{"compound": "C4O2S4", "space_group": "No. 14", "method": "r²SCAN+D3(BJ)", "orientationally averaged effective hole mass (harmonic average) [mₑ]": 3.323}
{"compound": "ScSnN", "space_group": "No. 187", "method": "rMS-RPBEl", "density of states within about 0.2 eV of the Fermi energy [states/eV per atom]": 0.249}
{"compound": "Co4NiPt4Cu", "space_group": "Cm", "method": "GGA-PBEsol", "volume [Å³ per atom]": 12.6}
{"compound": "Y2CuPtGa4Al8", "space_group": "No. 139", "method": "GGA-PBEsol", "volume [Å³ per atom]": 17.7}
{"compound": "AuSnBi", "space_group": "No. 166", "method": "r²SCAN", "remark": "doubtful: it includes the strain energy of another functional's geometry", "structural energy difference relative to the I4mm form [meV per atom]": -59.53}
{"compound": "Hf2O3 (hafnium sesquioxide)", "space_group": "No. 12", "system": "+1.5% uniaxial strain along [010]", "method": "GGA-PBEsol", "density of states within about 0.2 eV of the Fermi energy [states/eV per atom]": 0.374, "ΔE vs. the undeformed cell [meV per atom]": 1.725, "axial stress under uniaxial loading (tensile positive) [GPa]": 2.786}
{"compound": "Ti4MoSi3", "space_group": "No. 65", "system": "at 8 GPa", "method": "r²SCAN", "lattice parameter a [angstrom]": 5.559, "lattice parameter b [angstrom]": 11.46, "c [angstrom]": 3.545, "mass density [g/cm³]": 5.467, "average distance from each atom to its closest neighbor [angstrom]": 2.632, "shortest Si–neighbor distance in the first coordination shell [angstrom]": 2.613}
{"compound": "Fe5Pt6Pd", "space_group": "No. 65", "system": "spins ferromagnetic", "method": "GAM", "net magnetic moment μ [μ_B/atom]": 1.53}
{"compound": "rock-salt indium arsenide", "system": "on the lattice of InP", "observed": "InAs (rock-salt, Fm-3m): bulk modulus = 40.6 GPa (high-pressure phase, extrapolated to zero pressure, EDXD)", "method": "HSE", "compression modulus [GPa]": 117}
{"compound": "W2Mo5Co", "space_group": "No. 47", "method": "HSE", "net magnetic moment μ [μ_B/atom]": 0.32}
{"compound": "Tb6Ni6As17", "space_group": "No. 217", "method": "GGA-PBE", "volume [Å³ per atom]": 19.6}
{"compound": "Ti2GaC", "space_group": "No. 160", "method": "HSE", "lowest zone-center optical phonon frequency (negative if imaginary) [cm-1]": 118.1}
{"compound": "K2TeI6", "space_group": "R-3", "method": "HSE06+D3", "me* [mₑ]": 0.52}
{"compound": "ZnInPS", "space_group": "No. 160", "method": "HSE", "volume [Å³ per atom]": 23.1}
{"compound": "Zr2Pt2Se5Te3", "space_group": "P3m1", "system": "+1.2% biaxial strain in the (0001) plane", "method": "HSE06+D3(BJ)", "calculated Eg [eV]": 0.00}
{"compound": "Cu8Sn", "space_group": "No. 139", "method": "PET-OMat-S (machine-learned potential)", "Voigt–Reuss–Hill shear modulus [GPa]": 38.96, "isotropic Young's modulus in the Voigt–Reuss–Hill (VRH) scheme [GPa]": 105.9, "stiffness matrix element C11 [GPa]": 189.5, "stiffness matrix element C12 [GPa]": 75.32, "stiffness matrix element C13 [GPa]": 112.0, "stiffness matrix element C33 [GPa]": 153.2}
{"compound": "Ti2RuNiAs2", "space_group": "I-42d", "method": "HSE", "calculated smallest direct gap [eV]": 1.071}
{"compound": "LaSm3N4", "space_group": "Pm-3m", "method": "GGA-PBEsol", "volume [Å³ per atom]": 16.1}
{"compound": "Fe4C2AsSe", "space_group": "No. 187", "method": "r²SCAN+rVV10", "net magnetic moment μ [μ_B/atom]": 0.80}
{"compound": "PbCdSn4S6", "space_group": "No. 10", "system": "at 2 GPa", "method": "r²SCAN", "volume [Å³ per atom]": 23.5}
{"compound": "Ca2SeF2", "space_group": "No. 164", "system": "on the lattice of Ca2SF2", "method": "HSE", "remark": "doubtful", "orientationally averaged effective hole mass (harmonic average) [mₑ]": 0.806}
{"compound": "VFe3", "space_group": "No. 221", "method": "LDA", "net magnetic moment μ [μ_B/atom]": 0.57}
{"compound": "LaIn2", "space_group": "No. 191", "system": "on the lattice of GdIn2", "method": "SCAN+rVV10", "density of states within about 0.2 eV of the Fermi energy [states/eV per atom]": 0.574, "Fermi velocity averaged over the Fermi surface [10⁵ m/s]": 4.938}
{"compound": "La2MoO6", "space_group": "No. 121", "system": "at 6 GPa", "method": "GGA-PBEsol", "median optical excitation energy [eV]": 7.699}